ωB97M-V/SMD//B3LYP-D4 predicts that the first transition state in the aqueous cleavage of the Ge-O bond of Ge(OGeH3)2(OH)-OGeH3 (a cluster model of GeO2) by HF with H3O⁺ (3 further explicit waters, etchant at 1 mol/L, its parts already together, associative path; at this point: Ge-F forms and 2 H transfers) has a Ge-O Wiberg bond order (bond to the leaving group) of 0.56, an intrinsic atomic orbital charge on the central Ge of 1.75 e, an intrinsic atomic orbital charge on the leaving O of -0.78 e and a Ge-F Wiberg bond order (forming bond) of 0.12.
transition-state theory on RPBE with r2SCAN+rVV10's prefactor gives a single Zn adatom at an A step (with a square microfacet) of Au(111) (remark: the same calculation in r2SCAN+rVV10 missed its lab check on barriers) a rate per path of descending the step by a hop (25 °C) of 8.5e+10 s⁻¹.
r2SCAN meta-GGA predicts that the Sc–vacancy complex (Sc_Hf–V_O) in baddeleyite-type hafnium oxide (net charge +1, at the O lattice position having 3 Hf atoms 2.04 to 2.14 Å away) (remark: such values missed their lab check) has an initial-state O 1s binding-energy shift from the perfect crystal (one atom 4.5 Å from the defect's centre) of 0.44 eV and an initial-state O 1s binding-energy shift from the perfect crystal (one atom 5.2 Å from the defect's centre) of 0.64 eV.
r2SCAN meta-GGA gives vacancy-mediated Cd diffusion in TiN (titanium nitride) (No. 225) (occupying the N lattice site, associated with a missing N atom) a Bader charge of Cd (in the lowest state) of -0.74 e, a magnetic moment of Cd (in the lowest state) of 0 μB, a relaxation volume (in the lowest state) of 17.3 Å³, a shortest Cd-Ti distance (in the lowest state) of 2.36 Å and a shortest Cd-N distance (in the lowest state) of 2.93 Å.
ωB97X-D3(BJ) gives the gas-phase oxidative addition IrCp + CH4 → IrH(CH3)Cp a transition-state entropy at 298 K and 1 bar (relative to the separated reactants, triplet path, step 2 of 2) of -134.1 J/(mol K) and a zero-point contribution to the transition-state enthalpy (relative to the separated reactants, triplet path, step 2 of 2) of -3.4 kJ/mol.
DFT (PBEsol) predicts that the band of the Si-H stretch of SiH bonded to three Mo (one mode per cell) at the reacting site after the step SiH4 → SiH3* + H* on bare Mo(110) surface (1.1 nm² surface cell) (remark: not checked against measurements; the product may have lower forms) has an infrared intensity (per cell, field normal to the surface) of 29 km/mol.
transition-state theory on HSE06-D3(BJ)//r2SCAN+rVV10 gives the reaction N-H* + InCl3 → N-InCl2* + HCl (first ligand exchange) on (0001) face of β-Si₃N₄ bearing 6.0 NH₂ and 6.0 NH per 100 Å² (cell area 1.50 nm²) (remark: r2SCAN+rVV10 missed its lab check on barriers; the products lie above the transition state) a log10 of the rate constant of crossing the barrier in s⁻¹ (from the adsorbed state, 100 °C) of 2.3, a log10 of the rate constant of crossing the barrier in s⁻¹ (from the adsorbed state, 200 °C) of 4.3, a log10 of the rate constant of crossing the barrier in s⁻¹ (from the adsorbed state, 300 °C) of 5.6 and a log10 of the rate constant of crossing the barrier in s⁻¹ (from the adsorbed state, 400 °C) of 6.6.
DD-r2SCAN gives the As–Cl complex (As_Si–Clᵢ) in Si (silicon) (total spin moment of 1 μB in the +1 charge state and 0 μB in the 0 charge state, with a metastable structure in the +1 charge state) (remark: it has rearranged away from the named sites; one charge is never the lowest (negative U); such values missed their lab check) a vertical emission energy if radiative (electron capture at charge +1) of 0.66 eV and a vertical photoionization energy (hole release from charge +1) of 0.49 eV.
rev-vdW-DF2 gives Ni(tmeda)(CH3)Cl adsorbed on Al-terminated NiAl(100) (tmeda: tetramethylethylenediamine) (remark: a bond is so stretched that an adsorbate may be little more than its pieces) a Ni-Cl bond length within the adsorbate of 2.52 Å.
TASK predicts that a Mo vacancy near the interface of a-HfO₂ on single-layer MoS₂ (z = 3.1 Å into the ML MoS₂ from interface 2, site with 6 S nearest neighbours) (remark: one site in one model; not converged with the cell's size; a broken-symmetry spin state; the same calculation in HSE06 missed its lab check) has an effective correlation energy U (charge +3) of 0.12 eV.
PBEsol ΔSCF on HSE06 geometries predicts that an added Si atom (bonded to 4 N at 1.71 to 1.80 Å; 6.8 Å into the amorphous Si3N4 from the interface) at interstitial Si (charge +2; 6.8 Å into the amorphous Si3N4 from the interface) in a stack of SiO2 on Si3N4 (remark: atoms' shifts narrowly missed their lab check; one small model of the interface; includes a wider rearrangement of the stack; a bond of the stack has broken; the frozen core made Si's shifts 12% too large in test molecules) has a final-state (screening) part of the Si 2p shift (relative to the mean line inside the amorphous Si3N4 without the defect) of -0.02 eV.
rev-vdW-DF2 predicts that an ordered monolayer of the alkyne C14H26 (R-C≡CH → RCC* + ½ H2, R = dodecyl) on pristine Ni(111) (remark: not checked against measurements; a small difference, which magnifies errors) has a reaction energy per added molecule (on going from 3.85 to 4.81 per nm², negative if favourable) of -2.6 eV and a reaction energy per added molecule (on going from 4.81 to 5.50 per nm², negative if favourable) of -2.6 eV.
r2SCAN on HSE06 geometries gives the Mg–Zn complex (Mg_Al–Zn_Al) in α-alumina (No. 167) (charge -1, spin 1/2, about C1 symmetry, nucleus: Al with 6 O at 1.86 to 1.97 Å, 1.86 Å from the atom with the most spin) (remark: HSE06, which gave the structure, may spread the hole too far) a quadrupole coupling eQVzz/h of ²⁷Al of -1.29 MHz and a net spin on the atom (in its Voronoi cell) of -0.003 electrons.
transition-state theory on HSE06-D3(BJ)//r2SCAN+rVV10 with a ωB97M-V cluster correction predicts that the reaction O-H* + SiH2Me2 → O-SiHMe2* + H2 (first ligand exchange) on α-cristobalite SiO₂(101) with a single-silanol density of 4.9 nm⁻² (cell area 1.63 nm²) (remark: r2SCAN+rVV10 missed its lab check on barriers) has a log10 of the rate of crossing the barrier in s⁻¹ (from the gas at 1 Torr, per free site, 100 °C) of -16.2, a log10 of the rate of crossing the barrier in s⁻¹ (from the gas at 1 Torr, per free site, 200 °C) of -12.5, a log10 of the rate of crossing the barrier in s⁻¹ (from the gas at 1 Torr, per free site, 300 °C) of -10.1, a log10 of the rate of crossing the barrier in s⁻¹ (from the gas at 1 Torr, per free site, 400 °C) of -8.3, a log10 of the rate constant of crossing the barrier in s⁻¹ (from the adsorbed state, 100 °C) of -10.2 and a log10 of the rate constant of crossing the barrier in s⁻¹ (from the adsorbed state, 200 °C) of -5.5.
r2SCAN on r2SCAN+rVV10 geometries gives reacted MoO2Cl2 (split into ClMo (on Ta), 2 × O (on Ta) and Cl (on Ta)) on bare θ-TaN(0001), ending in Ta (adsorption density 1.12 nm⁻²) (remark: the surface is metastable, as it has a lower form; other products may be lower) a work function with the adsorbate of 4.12 eV.
PBEsol on r2SCAN geometries predicts that a substitutional Zr impurity at the Nb site in NbN (niobium nitride) (No. 187) (element-rich limits at μi = μi(pure element) or where a vacancy formation energy reaches zero, other compounds neglected) (remark: not checked against measurements) has a solution energy (Nb-rich, Zr from bulk Zr) of -0.32 eV and a solution energy (N-rich, Zr from bulk Zr) of -2.98 eV.